First-principles data

Compound & Space group & Case & measured & Functional & Remark & Theoretical lowest direct bandgap [eV] \\
\hline
LaLuO3 (lanthanum lutetium oxide) & P3m1, #156 & ε_biax = +3% in the (0001) plane, all other strains zero & unstrained LaLuO3 (perovskite, Pnma): optical gap = 5.6 eV & DFT (PBEsol) & - & 3.729 \\
SiGe & R-3m, #166 & ε_biax = +3% in the (10-10) plane, all other strains zero & - & hybrid DFT (HSE06) & doubtful: the step to a band edge, which was taken from another method's bands, may not hold here & 0.684 \\